First-principles data

Within ωB97M-V//ωB97X-D3(BJ), gaseous SiF3(OPh) (name: trifluoro(phenoxy)silane) (remark: the ion is at best metastable) is found to have a silicon 3s content of the orbital containing the added electron in the relaxed negative ion of 32 %, a silicon 3p content of the orbital containing the added electron in the relaxed negative ion of 26 %, a fluorine 2p content of the orbital containing the added electron in the relaxed negative ion of 12 %, an oxygen 2p content of the orbital containing the added electron in the relaxed negative ion of 10 %, a carbon 2p content of the orbital containing the added electron in the relaxed negative ion of 6 % and a fraction of the relaxed anion's excess-electron orbital outside the occupied free-atom shells of 10 %.

Within ωB97M-V//ωB97X-D3(BJ), gaseous SiCl2Br (name: bromodichlorosilyl radical) is found to have a silicon 3s content of the orbital containing the added electron in the relaxed negative ion of 31 %, a silicon 3p content of the orbital containing the added electron in the relaxed negative ion of 27 %, a chlorine 3p content of the orbital containing the added electron in the relaxed negative ion of 22 %, a bromine 4p content of the orbital containing the added electron in the relaxed negative ion of 17 % and a r_rms of the extra electron's orbital in the relaxed anion of 2.1 Å.